crystal, case, functional, remark, result
oxygen vacancy (V_O) in amorphous indium tin zinc oxide with In:Sn:Zn = 1:1:1, "Fermi energy at E_C, chemical potential set by ½O₂", HISS, a learned potential made the glass; not checked against measurements, SD of E_form over sites (charge state +2) 0.86 eV
O vacancy in amorphous In-Ga-Sn-Zn oxide (In:Ga:Sn:Zn = 2:1:1:2), "Fermi energy at E_C, chemical potential set by ½O₂", DD-PBE0, "a learned potential made the glass; not checked against measurements; some of its traps are shallow in r2SCAN, and may ionise in a larger cell", SD of E_form over sites (charge state 0) 0.44 eV
fluorine substituting for oxygen in amorphous indium zinc oxide with In:Zn = 1:2, "Fermi level at E_c, μ referenced to ½E[F₂] and ½E[O₂]", DD-PBE0, a learned potential made the glass; not checked against measurements; some sites trap no further electrons, SD of E_form over sites (charge state +1) 0.33 eV
interstitial H in amorphous In-Ge-O with an In/Ge atomic ratio of 5/1, "Fermi energy at E_C, chemical potential set by ½H₂", HISS, "a learned potential made the glass; not checked against measurements; some of its traps are shallow in r2SCAN, and may ionise in a larger cell", SD of E_form over sites (charge state -1) 0.39 eV
an O vacancy holding one H in amorphous Sn-Zn oxide (Sn:Zn = 2:1), "Fermi level at the conduction band minimum, against ½O2 and ½H2", HSE06 hybrid DFT, a learned potential made the glass; not checked against measurements, SD of E_form over sites (charge state +1) 0.38 eV